Calculated properties

[DFT (PBEsol)] zirconium tantalum carbide ZrTa₅C₆ [P-3m1], Se-on-C substitution (Se_{C}) (site 1 of 3), 1 out of 24 (remark: doubtful): substitution energy = 2.41 eV
[rev-vdW-DF2] lanthanum ruthenium aluminum boride LaRu₂Al₂B [P4/mmm], Co-on-Ru substitution (Co_{Ru}), 1 out of 8 (remark: doubtful: it includes the strain energy of another functional's geometry): substitution energy = 0.52 eV
[DFT (PBEsol)] barium titanium zirconium oxide Ba₂TiZrO₆ [Fm-3m], Sb-on-Zr substitution (Sb_{Zr}), 1 out of 4 (remark: doubtful): substitution energy = 6.91 eV
[DFT (PBEsol)] cesium europium silicide CsEuSi₄ [Pmmm], Al-on-Si substitution (Al_{Si}) (8-fold site), 1 out of 16: substitution energy = 0.61 eV